DFT results

Formula; Symmetry; Method; Result
Ca4Ag3F12; Im-3; DFT-r2SCAN; V/N 16.1 A^3/atom
Na2Pb3Te4; C2/m; r2SCAN+rVV10 shifted to the HSE06 gap; "n at 589 nm along the indicatrix axis 53° from the crystallographic c axis 3.19; principal refractive index at 589 nm (15° from a) 4.36; real part of the refractive index for E ∥ b at 589 nm 4.59"
AcI3 (actinium iodide); P63/m; r2SCAN shifted to the HSE06 gap with spin–orbit coupling; "long-wavelength refractive index 2.17; electronic dielectric constant 4.73; n at 589 nm 2.26; Δn (long-wavelength limit) 0.043; birefringence at 589 nm 0.048; Abbe value 18"
La5Mg4Cu; P4/mmm; DFT-r2SCAN; formation energy from the elements -0.11 eV atom⁻¹